Calculated properties

According to DFT (r2SCAN), the Cu 2p level in tetra-auricupride (AuCu) (reference: copper, in space group 225) has a Fermi-referenced EB of 932.43 eV, a XPS chemical shift of -0.27 eV, an initial-state contribution to the core-level shift of -0.53 eV and a final-state contribution to the CLS of 0.26 eV.